DFT results

Crystal	Space group	Case	Functional	Remark	Result
beta-PbO	-	oxygen-site vacancy	DD-RSH-CAM	further charges may be stable	transition level above valence band (+2/0) 2.32 eV; transition level below conduction band (+2/0) 1.06 eV
Ag1 Al1 Mg2 Se4	I-42m, no. 121	substitutional nitrogen on the selenium site	r²SCAN+rVV10 with HSE06 band edges	further charges may be stable	transition level above valence band (0/-1) 0.74 eV; transition level below conduction band (0/-1) 2.17 eV